First-principles data

Compound & Symmetry & Theory & Result \\
\hline
ordered YbSe$_{0.75}$S$_{0.25}$ & Pm$\bar{3}$m, cubic & r²SCAN & crystal density 8.346 g/cm3; ⟨d$_{NN}$⟩ 2.881 Å; cell parameter a 5.761 Å; average bond length from Se to its 6 closest atoms 2.881 Å; average bond length from S to its 6 closest atoms 2.881 Å \\
ordered Mg$_{0.25}$Zn$_{0.75}$O & P$\bar{4}$3m, cubic & GGA-PBEsol & crystal density 5.008 g/cm3; ⟨d$_{NN}$⟩ 1.969 Å; cell parameter a 4.552 Å; average bond length from Zn to its 4 closest atoms 1.973 Å; average bond length from Mg to its 4 closest atoms 1.966 Å \\
GaN$_{4}$ScY$_{2}$ & C2/m, monoclinic & GGA-PBEsol & crystal density 5.777 g/cm3; ⟨d$_{NN}$⟩ 2.221 Å; cell parameter a 21.68 Å; lattice parameter b 3.257 Å; length of lattice vector c 5.729 Å; β (conventional cell) 97.74 ° \\
Sr2HfSnO6 & I4/m & r²SCAN & crystal density 7.017 g/cm3; ⟨d$_{NN}$⟩ 2.171 Å; cell parameter a 5.717 Å; length of lattice vector c 8.230 Å; average bond length from Sn to its 6 closest atoms 2.057 Å; average bond length from Hf to its 6 closest atoms 2.060 Å \\
Al$_{2}$Ga$_{4}$N$_{3}$PSb$_{2}$ & Pm, monoclinic & GGA-PBEsol & crystal density 4.944 g/cm3; ⟨d$_{NN}$⟩ 2.081 Å; cell parameter a 6.995 Å; lattice parameter b 3.308 Å; length of lattice vector c 9.439 Å; β (conventional cell) 92.99 ° \\
As$_{2}$Be$_{3}$La$_{2}$P$_{2}$ & Amm2, orthorhombic & GGA-PBE & crystal density 4.098 g/cm3; ⟨d$_{NN}$⟩ 2.351 Å; cell parameter a 4.226 Å; lattice parameter b 7.618 Å; length of lattice vector c 13.01 Å; average bond length from P to its 2 closest atoms 2.164 Å \\
Ba$_{2}$O$_{6}$TiZr & P4mm, tetragonal & r²SCAN & crystal density 6.066 g/cm3; ⟨d$_{NN}$⟩ 2.142 Å; cell parameter a 5.764 Å; length of lattice vector c 4.200 Å; average bond length from Ba to its 4 closest atoms 2.867 Å \\
ordered Sr$_{0.5}$Ca$_{0.5}$Br$_{2}$ & R$\bar{3}$m, rhombohedral & GGA-PBE & crystal density 3.801 g/cm3; ⟨d$_{NN}$⟩ 3.118 Å; cell parameter a 5.186 Å; length of lattice vector c 25.17 Å; average bond length from Br to its 4 closest atoms 3.167 Å \\